Computed values

Compound; Symmetry; Case; Theory; Remark; Calculated surface band gap [eV]
TiWO4(111); Cmmm; terminated by 2 O over TiW; r2SCAN+U; -; 0.66
BaYCo2O5; Pmma; (012) surface, ending in half a plane of O over 2 O, 2 O, Co, Ba2Y2Co2, Co, 2 O, 2 O, 2 O and 2 O; DFT (r2SCAN); -; 0.24
SnIrS; P21/c; (010) surface, ending in Sn over S; DFT (r2SCAN); -; 0.00
Ag2PtF6; R-3; (0001) surface, ending in 3 F over Ag; r2SCAN+rVV10; -; 2.57
Lu2ZnO4; C2/m; (001) surface, ending in O over Lu; DFT (r2SCAN); -; 3.04
dysprosium sesquioxide (Dy2O3); Ia-3; (111) facet, terminated by 3 O over 3 O and 3 O; DFT (r2SCAN); 4f levels left out; 3.53
beta-Zr2N2S(0001); -; terminated by a half layer of S over Zr; DFT (r2SCAN); -; 0.90
Ag2MgGeTe4(001); I-42m; terminated by a half layer of Ag over 2 Te; r2SCAN+rVV10; -; 0.35
AuScO2(01-12); R-3m; terminated by O over AuSc; DFT (r2SCAN); -; 2.22
stranskiite (CuZn2(AsO4)2); -; (11-1) facet, terminated by O over O and ZnO; DFT (r2SCAN); -; 1.16
half-Heusler TiCoSb; F-43m; (100) surface, ending in half a plane of Co over TiSb; DFT (r2SCAN); -; 0.00
ordered Mg0.75Zn0.25Te(100); P-43m; terminated by a half layer of Mg over 2 Te; r2SCAN+rVV10; -; 1.57
Ba3Sc2O5S(112); P4/mmm; terminated by Sc over Ba; DFT (r2SCAN); -; 1.75
MgB4O7; Cmcm; (210) surface, ending in O (out of B3O6) over BO, B2O3 (out of B3O6), Mg, BO3 (out of B3O6), BO, B3O5 (out of B3O6) and Mg; DFT (r2SCAN); -; 5.41
fresnoite-type K2V3O8(100); -; terminated by K over O and VO; r2SCAN+U; -; 1.48
MgHgCd2Se4(101); I-42m; terminated by a half layer of Hg over Se; r2SCAN+rVV10; -; 0.35
Ca4Nb2O9(001); P21/c; terminated by a half layer of O over CaO; DFT (r2SCAN); -; 3.07
KBi2CuS4(110); Cmc21; terminated by S over Bi; DFT (r2SCAN); -; 0.88
wurtzstannite Cu2HgGeS4(120); -; terminated by Ge over CuS; DFT (r2SCAN); -; 0.36
sulvanite copper niobium sulfide(110); P-43m; terminated by a half layer of Cu2S2 over CuNbS2; DFT (r2SCAN); -; 1.63
MgB2S4O16; C2/c; (11-1) surface, ending in O over O, O, S and MgO; DFT (r2SCAN); -; 4.60
La5Si3O13(10-10); P63/m; terminated by a half layer of O over La; DFT (r2SCAN); -; 0.15
Y-211 (BaY2CuO5); Pnma; (001) facet, terminated by Cu over 2 O; DFT (r2SCAN); -; 0.47
cubic zirconium pyrovanadate(100); Pa-3; terminated by O over V; DFT (r2SCAN); -; 2.54